TiNbGaAl [Pmmm], -2% biaxial strain in the (100) plane by PET-OMat-S (machine-learned potential) → average volume per atom 16.0 Å³/atom
Na2TiTeO6 [Fm-3m] by HSE06 → average volume per atom 11.2 Å³/atom
Be3CdZn2Se6 [P3m1] by LDA → average volume per atom 19.8 Å³/atom
PdSnSb [F-43m] by r2SCAN → average volume per atom 23.4 Å³/atom
SnGe5Si2 [Amm2] by r²SCAN+SOC → average volume per atom 23.5 Å³/atom
Zn2SnGeN4 [I-4] by B3LYP → average volume per atom 12.8 Å³/atom
Hf4NbMo [Cmmm] by r²SCAN+D3(BJ)-ATM → average volume per atom 20.1 Å³/atom
InGa5ScN7 [R3m] by HSE06 → average volume per atom 12.4 Å³/atom
Ba6PtAg [Amm2] by optPBE-vdW → average volume per atom 46.3 Å³/atom
K2GeSnBi2 [P3m1] by PBEsol → average volume per atom 35.6 Å³/atom
NaAl2BiO6 [R3] by LDA → average volume per atom 10.2 Å³/atom
Cd2Sn2As2BiSb [C2] by LDA → average volume per atom 30.6 Å³/atom
Sc2PtPd [P4/mmm] by LDA → average volume per atom 16.8 Å³/atom
MgZnGe2As4 [Pc] by r2SCAN → average volume per atom 23.6 Å³/atom
Ta2CO [P4/mmm] by r²SCAN-L → average volume per atom 11.2 Å³/atom
Au2AsPO8 [C2] by r²SCAN+D3(BJ)-ATM → average volume per atom 14.3 Å³/atom